Q: What does AM05 give for Mg3PN3 (P63/mmc, hexagonal) (at 6 GPa)?
A: The volume is 12.6 Å³/atom.

Task: estimate the PET-OMat-S (machine-learned potential) result for Al9V2Sr (P6/mmm, hexagonal).
Answer: volume 17.6 Å³/atom